When H3TeCCl3 (space group P21/c) (+1% uniaxial strain along [010]) is calculated with rev-vdW-DF2, the calculated minimum vertical band gap is 2.935 eV.